Crystal; System; Functional; Remark; Segregation energy at the most stable site, relative to a substitutional site in bulk Al3Sc (negative = favorable segregation) [eV]
chlorine atom in place of scandium at the Σ5 [001](310) symmetric tilt grain boundary in L12 Al3Sc; one solute atom per 1.06 nm²; DFT-PBEsol; not checked against measurements; -1.51